Computed values

Task: estimate the hybrid DFT (HSE06) result for the Te_Si-C_i complex in c-Si (lowest formation energy configuration for each q).
Answer: minimum principal component of the elastic dipole tensor, charge state +2, Fermi level at the valence band maximum (positive for expansion) 3.4 eV, P2 (principal elastic dipole components ordered P1 ≤ P2 ≤ P3, positive = expansive), q = +2, EF = E_VBM 10.8 eV and elastic dipole tensor, max. principal value (q = +2, EF at VBM, > 0 for expansion) 20.4 eV

Q: What does DFT-PBEsol give for the band of the rock of CH3 bonded to Si (mixed with the antisymmetric Si-C stretch of CH3 bonded to Si; the 3rd highest in wavenumber of 3 such; 3 modes per cell) at the reacting site after the step SiMe3(NMe2) → SiMe3* + NMe2* on GaAs(110) (bare) (cell covering 1.4 square nanometres) (remark: the product may have lower forms)?
A: The intensity-weighted mean harmonic frequency is 666 cm^-1.

Q: What does ωB97X-D3(BJ) give for the product complex of the gas-phase ligand exchange Sn(N(CH3)2)4 + Al(CH3)3 → Sn(N(CH3)2)3(CH3) + Al(N(CH3)2)(CH3)2 (singlet)?
A: The tin–nitrogen distance for the bond that the reaction cleaves is 2.40 Å, the Mayer bond order of the reaction's scissile Sn–N bond is 0.39, the aluminum–carbon distance for the bond that the reaction cleaves is 4.03 Å, the Mayer bond order of the reaction's scissile Al–C bond is 0.00, the separation of the tin and carbon atoms between which the reaction forms a bond is 2.13 Å and the Mayer bond order of the Sn–C bond formed in the reaction is 1.16.

Q: What does G0W0@ωB97X-D3(BJ)//ωB97X-D3(BJ) give for gaseous RhBr (name: rhodium monobromide) (remark: not checked against measurements)?
A: The EB of occupied level 7 (numbered from the HOMO, degenerate levels grouped) is 11.0 eV, the EB of occupied level 8 (numbered from the HOMO, degenerate levels grouped) is 11.3 eV, the EB of occupied level 9 (numbered from the HOMO, degenerate levels grouped) is 11.8 eV, the EB of occupied level 10 (numbered from the HOMO, degenerate levels grouped) is 12.2 eV and the EB of occupied level 11 (numbered from the HOMO, degenerate levels grouped) is 22.4 eV.